InGa₃AlSb₅ in R3m ((0001) biaxial strain, ε = +1%) was studied in PET-OMat-S (machine-learned potential), where its energy relative to the unstrained cell equals 1.765 meV/atom and its mean in-plane stress, positive in tension equals 0.884 GPa.

Within DFT (LDA), CdMgSSe in R3m (-1.5% biaxial strain in the (0001) plane) is found to have an energy relative to the unstrained cell of 3.425 meV/atom and a mean in-plane stress, positive in tension of -1.477 GPa.

MgCdS₂ in R3m ((0001) biaxial strain, ε = -0.75%) was studied in CHGNet 0.3.0 (machine-learned potential), where its energy relative to the unstrained cell equals 0.492 meV/atom and its mean in-plane stress, positive in tension equals -0.448 GPa.

Within PET-OMAD-S (machine-learned potential), MgBeGe₂P₄ in I-4 ((110) biaxial strain, ε = +1%) is found to have an energy relative to the unstrained cell of 1.900 meV/atom and a mean in-plane stress, positive in tension of 1.513 GPa.